Simulation summary

## O grain boundary diffusion along the Σ9 (114)[1-10] symmetric tilt boundary in fcc Cu
DFT (PBEsol) results
remark: the same calculation in r2SCAN missed its lab check
interstitial O Em ∥ [1-10]: 0.46 eV
interstitial O Em ∥ [22-1]: 1.08 eV